Computed values

1. monoclinic zirconium(IV) oxide [P21/c, No. 14], C incorporated on the O sublattice, O site with 4 Zr ligands, mean bond length 2.21 Å, net spin moment 1 μB when the charge is +1 and 0 μB when it is 0, metastable geometry at charge +1: r2SCAN (remark: one charge is never the lowest (negative U)) offset ΔQ of the potential energy curve minima for charge states +1 and 0 2.80 amu^½ Å, peak atomic displacement for the +1/0 charge-state pair 0.35 Å
2. Hf0.5Zr0.5O2:Er (Pca2₁, 6.25% cation-site substitution, 1.56% of O sites vacant for charge balance), (111)-oriented film at -2% epitaxial strain, biaxial, one Hf15Zr15Er2O63 special quasirandom structure, uniform switching in which polar layers become spacers and vice versa: r2SCAN+rVV10 mean anion displacement relative to the cations 0.565 Å, anion effective charge Z_eff averaged over its displacement -1.97 e
3. N2O* → N2* + O* on Ir(111) precovered with 7.8 Cl/nm², in-plane cell area 1.03 nm²: r2SCAN+rVV10//rev-vdW-DF2 (remark: not checked against measurements; the layer rearranges into a higher form than its reference, and a lower one may exist; the search may have missed a lower arrangement of the layer) energy of reaction with all species adsorbed separately -1.75 eV
4. amorphous In-Ga-Zn oxide (In:Ga:Zn = 5:1:3), Ga atom (bonded to 4 O; 3.00 Å from the defect) at an O vacancy holding one H (charge -1; as H on metal; the missing O was bonded to 4 In; nearest metals In at 1.7 Å, In at 1.8 Å, In at 2.2 Å, In at 2.4 Å and Zn at 3.2 Å): r2SCAN (remark: not checked against measurements; a learned potential made the glass; it may ionize in a larger cell; metals trap two of the electrons, and in HSE06 such forms are almost never as stable as charge +1; without the cell's charged background, about 0.2 eV higher per unit of positive charge; with the core hole its sign may differ) initial-state chemical shift of the Ga 1s binding energy from its mean in the defect-free film -0.45 eV, change in the atom's initial-state Ga 1s binding energy on introducing the defect 0.08 eV
5. rutile GeO2 [P42/mnm], Li on Ge's site: HSE06 emission bandwidth at 300 K for electron capture by a center of charge -2 0.77 eV
6. baddeleyite-type hafnium(IV) oxide, interstitial W, energetically preferred configuration in each charge state: r2SCAN (remark: not checked against measurements) lowest principal value of the elastic dipole tensor for q = +2, EF = E_VBM (positive = expansive) 9.1 eV, P2 (principal elastic dipole components ordered P1 ≤ P2 ≤ P3, positive = expansive), q = +2, EF = E_VBM 20.7 eV, most positive principal value of the elastic dipole tensor for charge state +2, Fermi level pinned at the VBM (positive for an expansive defect) 23.3 eV
7. a-InGaO (In:Ga = 3:1), O atom (of a hydroxyl; neighbours In at 2.21 Å (which has 5 O), In at 2.22 Å (4 O); H at 0.987 Å; 0.99 Å from the defect) at interstitial H (charge -1; as a hydroxyl; nearest metals In at 2.5 Å, In at 2.6 Å, In at 2.8 Å, In at 3.0 Å and In at 3.3 Å): LAK ΔSCF on r2SCAN geometries (remark: a learned potential made the glass; it may ionize in a larger cell; metals trap two of the electrons, and in HSE06 such forms are almost never as stable as charge +1; without the cell's charged background, about 0.2 eV higher per unit of positive charge) O 1s XPS binding energy shift vs. the mean over O atoms in the defect-free film 1.41 eV
8. (2×2)-O/Ru(0001) (0.25 ML, hcp hollow), Cl atom (in Cl3Si; bonded to Si; Cl-Si 2.05 Å) of the adsorbed product of the step Si2Cl6 → SiCl3* + SiCl3* (SiCl3 = trichlorosilyl), surface coverage 0.99 nm⁻²: r2SCAN on r2SCAN+rVV10 geometries (remark: the product may have lower forms) Q_Bader of Cl (ground state) -0.73 e, Bader atomic charge q(Cl) in the core-hole final state, hole charge counted -0.04 e, adsorbate Bader electron gain in the core-hole state (overstates charge transfer) 0.71